First-principles data

| Compound | System | Theory | Result |
|---|---|---|---|
| exchange reaction TiI4(g) + AlH3(g) → TiHI3(g) + AlH2I(g) | - | ωB97X-D3(BJ) | Ti–I interatomic distance for the bond that reacts in the first reactant 2.49 Å; Mayer bond order of the reacting Ti-I bond in the first reactant 1.33; net charge on the Ti atom in reactant 1 by Hirshfeld partitioning 0.17 e; Al–H interatomic distance for the bond undergoing reaction in the second reactant 1.59 Å; Mayer bond index for the Al-H bond that reacts in the second reactant 0.95; Hirshfeld charge of the aluminum atom in the second reactant 0.49 e |
| gaseous TiI(NMe2)3 | - | PBE0-D3(BJ) | Ti-L bond length (L bound through I) 2.660 Å; Ti-L bond length (L bound through N) 1.868 Å; IAO charge on the central Ti 1.19 e; net Bader charge on the Ti center 2.02 e |
| exchange reaction TiI4(g) + SiH2Cl2(g) → TiHI3(g) + SiHCl2I(g) | - | ωB97X-D3(BJ) | Ti–I interatomic distance for the bond that reacts in the first reactant 2.49 Å; Mayer bond order of the reacting Ti-I bond in the first reactant 1.33; net charge on the Ti atom in reactant 1 by Hirshfeld partitioning 0.17 e; Si–H interatomic distance for the bond undergoing reaction in the second reactant 1.47 Å; Mayer bond index for the Si-H bond that reacts in the second reactant 0.94; Hirshfeld charge of the silicon atom in the second reactant 0.35 e |
| first-order saddle point along the gas-phase silylation pathway from TiI4 + SiH2Cl2 to Ti(SiHCl2)I3 + HI | singlet path | ωB97X-D3(BJ) | breaking Ti–I bond length 2.93 Å; breaking-bond Ti-I MBO 0.52; breaking H–Si bond length 2.25 Å; breaking-bond H-Si MBO 0.05; Ti···Si separation in the nascent bond 2.59 Å; Mayer bond index for the forming Ti-Si bond 0.82 |
| product complex (PC) for the ligand exchange TiI4(g) + Al(C2H5)3(g) → Ti(C2H5)I3(g) + Al(C2H5)2I(g) | singlet | ωB97X-D3(BJ) | titanium–iodine distance for the bond that the reaction cleaves 2.80 Å; Mayer bond order of the Ti–I bond broken in the reaction 0.66; aluminum–carbon distance for the bond that the reaction cleaves 5.09 Å; Mayer bond order of the Al–C bond broken in the reaction 0.00; Ti-C bond distance (bond that forms during the reaction) 2.03 Å; Mayer bond order of the Ti–C bond formed in the reaction 1.17 |
| reactant complex (RC) for TiI4 + (CH3)2NNH2 → Ti(CH3N(CH3)NH)I3 + HI (protolysis, gas phase) | singlet | ωB97X-D3(BJ) | titanium–iodine distance for the bond that the reaction cleaves 2.64 Å; Mayer bond order of the Ti–I bond broken in the reaction 1.03; hydrogen–nitrogen distance for the bond that the reaction cleaves 1.01 Å; Mayer bond order of the H–N bond broken in the reaction 0.92; Ti-N bond distance (bond that forms during the reaction) 2.19 Å; Mayer bond order of the Ti–N bond formed in the reaction 0.84 |
| exchange reaction TiI4(g) + Al(CH3)3(g) → Ti(CH3)I3(g) + Al(CH3)2I(g) | - | ωB97X-D3(BJ) | Ti–I interatomic distance for the bond that reacts in the first reactant 2.49 Å; Mayer bond order of the reacting Ti-I bond in the first reactant 1.33; net charge on the Ti atom in reactant 1 by Hirshfeld partitioning 0.17 e; Al–C interatomic distance for the bond undergoing reaction in the second reactant 1.96 Å; Mayer bond index for the Al-C bond that reacts in the second reactant 1.05; Hirshfeld charge of the aluminum atom in the second reactant 0.59 e |
| reactant complex for gas-phase abstraction from TiI4 by CH3 to give TiI3 and CH3I | doublet | ωB97X-D3(BJ) | titanium–iodine distance for the bond that the reaction cleaves 2.51 Å; Mayer bond order of the Ti–I bond broken in the reaction 1.29; C-I bond distance (bond that forms during the reaction) 3.41 Å; Mayer bond order of the C–I bond formed in the reaction 0.00 |
| reaction of TiCl4 with HI to form TiCl3I and HCl in the gas phase | - | ωB97X-D3(BJ) | newly formed Ti–I bond distance in product 1 2.50 Å; Mayer bond order of the first product's new titanium–iodine bond 1.30; Hirshfeld atomic charge of titanium in product 1 0.36 e; length of the newly formed H–Cl bond in the second product 1.28 Å; Mayer's bond order for the new hydrogen-chlorine bond in the second-listed product 0.99 |
| abstraction TS for TiI4(g) + CH3(g) → TiI3(g) + CH3I(g) | doublet path | ωB97X-D3(BJ) | breaking Ti–I bond length 2.61 Å; breaking-bond Ti-I MBO 0.88; C···I separation in the nascent bond 2.44 Å; Mayer bond index for the forming C-I bond 0.56 |
| exchange reaction TiI4(g) + TiCl4(g) → TiClI3(g) + TiCl3I(g) | - | ωB97X-D3(BJ) | Ti–I interatomic distance for the bond that reacts in the first reactant 2.49 Å; Mayer bond order of the reacting Ti-I bond in the first reactant 1.33; net charge on the Ti atom in reactant 1 by Hirshfeld partitioning 0.17 e; Ti–Cl interatomic distance for the bond undergoing reaction in the second reactant 2.16 Å; Mayer bond index for the Ti-Cl bond that reacts in the second reactant 1.20; Hirshfeld charge of the titanium atom in the second reactant 0.42 e |
| intermediate in the gas-phase ligand metathesis TiI4 + TiCl4 → TiClI3 + TiCl3I | singlet, with both the old and the new bonds | ωB97X-D3(BJ) | Ti-I bond distance (bond that forms during the reaction) 2.70 Å; Mayer bond order of the Ti–I bond formed in the reaction 0.81 |